DFT results

CaRuC in P4/nmm by TPSS → density of electronic states g(E) within roughly 0.2 eV on either side of the Fermi level 0.443 states/eV per atom
Cr2O5Sr2 in #47, ferromagnetic configuration by PBEsol+U+SOC (remark: doubtful) → density of electronic states g(E) within roughly 0.2 eV on either side of the Fermi level 0.325 states/eV per atom, largest single-site spin moment (m_max) 3.014 μB
As2CdK4 in #166 by BLYP+D3(BJ) → Debye temperature from elastic constants 174.8 K
C4Cl3CoO4Si in R3, at 4.5 GPa by HSE06+D3 → relative volume variation -21.77 %
Ni7Sn in #225, external pressure of 4.5 GPa by PBEsol → volume per atom 11.2 A^3/atom
Ge4P4Ru in #1, uniaxial strain ∥ [100]: -2.25%, transverse dimensions constant by WC → calculated min. direct gap 1.136 eV
As2La2MnS2Zn in #115 by PBEsol → largest single-site spin moment (m_max) 3.677 μB
ordered Hf1.5Zr0.5C in #12 by vdW-DF (remark: doubtful: it includes the strain energy of another functional's geometry) → formation enthalpy -0.72 eV/atom
Sn3HfSSe7 in Cm, +1% uniaxial strain along [010] by HSE06 → calculated E_gap 0.55 eV
S6SnTiZr in #156 by HSE06 → calculated E_gap 1.32 eV
SiTe3 in #123 by r2SCAN → volume per atom 29.1 A^3/atom
CdPRu2 in #63 by OFR2 → density of electronic states g(E) within roughly 0.2 eV on either side of the Fermi level 0.724 states/eV per atom
InLaPd in #187 by r2SCAN → density of electronic states g(E) within roughly 0.2 eV on either side of the Fermi level 0.819 states/eV per atom, mean Fermi speed 4.353 10⁵ m/s
BaLa5Te8 in #82 by SevenNet-0 (machine-learned potential) → formation enthalpy -1.68 eV/atom
Te5Zr in #63 by rVV10 → bulk elastic modulus 25 GPa
Cr2GeMo in #40, (010) in-plane biaxial strain of -3% by PBEsol+DMFT → calculated E_gap 0.00 eV